Simulation summary

formula	symmetry	functional	result
monoclinic Li1 O6 Sc1 Si2	C2/c, no. 15	DFT-r2SCAN	elastic modulus c44 74.6 GPa; elastic modulus c55 64.6 GPa; elastic modulus c66 84.9 GPa; elastic modulus c15 17.8 GPa; elastic modulus c25 7.8 GPa; elastic modulus c35 -2.3 GPa
hexagonal Al3 Cu1 Ni1 Rh1 Zr3	P-6, no. 174	DFT-r2SCAN	elastic modulus c11 233 GPa; elastic modulus c12 75.8 GPa; elastic modulus c13 126 GPa; elastic modulus c33 184 GPa; elastic modulus c44 99.1 GPa
tetragonal Ag1 Ni2 Y2	P4/mbm, no. 127	DFT-r2SCAN	elastic modulus c11 118 GPa; elastic modulus c12 69.3 GPa; elastic modulus c13 70.8 GPa; elastic modulus c33 119 GPa; elastic modulus c44 38.1 GPa; elastic modulus c66 35.2 GPa
orthorhombic Au3 Cu2	Immm, no. 71	DFT-r2SCAN	elastic modulus c11 186 GPa; elastic modulus c12 151 GPa; elastic modulus c13 141 GPa; elastic modulus c22 156 GPa; elastic modulus c23 146 GPa; elastic modulus c33 174 GPa
tetragonal Hf1 Rh1 Ru1 Sc1	P4mm, no. 99	DFT-r2SCAN	elastic modulus c11 297 GPa; elastic modulus c12 129 GPa; elastic modulus c13 101 GPa; elastic modulus c33 305 GPa; elastic modulus c44 68.8 GPa; elastic modulus c66 72.2 GPa
monoclinic C3 S6 Sc1 Ta6	C2/m, no. 12	DFT-r2SCAN	elastic modulus c11 276 GPa; elastic modulus c12 73.6 GPa; elastic modulus c13 66.4 GPa; elastic modulus c22 274 GPa; elastic modulus c23 66.0 GPa; elastic modulus c33 188 GPa
ZrS2	R-3m	r2SCAN+rVV10	elastic modulus c11 139 GPa; elastic modulus c12 28.7 GPa; elastic modulus c13 9.9 GPa; elastic modulus c33 32.5 GPa; elastic modulus c44 4.1 GPa; elastic modulus c14 -1.2 GPa
orthorhombic Co1 Sn1 Ti1	Pnma, no. 62	DFT-r2SCAN	elastic modulus c11 116 GPa; elastic modulus c12 85.8 GPa; elastic modulus c13 88.5 GPa; elastic modulus c22 193 GPa; elastic modulus c23 96.3 GPa; elastic modulus c33 217 GPa
monoclinic C6H4CdN4S2	P2_1/m, no. 11	r2SCAN+rVV10	elastic modulus c44 5.1 GPa; elastic modulus c55 6.6 GPa; elastic modulus c66 5.1 GPa; elastic modulus c15 2.1 GPa; elastic modulus c25 -3.4 GPa; elastic modulus c35 -1.0 GPa
monoclinic B1 Ca2 Cl1 O3	P2_1/c, no. 14	DFT-r2SCAN	elastic modulus c11 85.3 GPa; elastic modulus c12 49.2 GPa; elastic modulus c13 46.5 GPa; elastic modulus c22 141 GPa; elastic modulus c23 52.2 GPa; elastic modulus c33 116 GPa
monoclinic Ge1 La6 Se5	C2/m, no. 12	r2SCAN+rVV10	elastic modulus c46 26.3 GPa
Ca2RuF8	C2/m	DFT-r2SCAN	elastic modulus c44 27.0 GPa; elastic modulus c55 53.6 GPa; elastic modulus c66 14.9 GPa; elastic modulus c15 -6.4 GPa; elastic modulus c25 15.9 GPa; elastic modulus c35 3.8 GPa
monoclinic H7 N2 O5 P1 V1	P2_1, no. 4	r2SCAN+U+rVV10	elastic modulus c46 10.5 GPa
Fe2Co5	C2/m	DFT-r2SCAN	elastic modulus c11 327 GPa; elastic modulus c12 152 GPa; elastic modulus c13 121 GPa; elastic modulus c22 291 GPa; elastic modulus c23 154 GPa; elastic modulus c33 327 GPa
hexagonal Gd1 Ni5	P6/mmm, no. 191	DFT-r2SCAN	elastic modulus c11 253 GPa; elastic modulus c12 118 GPa; elastic modulus c13 101 GPa; elastic modulus c33 318 GPa; elastic modulus c44 75.7 GPa
tetragonal As1 La1 P1 Ru2	I4mm, no. 107	DFT-r2SCAN	elastic modulus c11 269 GPa; elastic modulus c12 107 GPa; elastic modulus c13 79.9 GPa; elastic modulus c33 113 GPa; elastic modulus c44 49.1 GPa; elastic modulus c66 123 GPa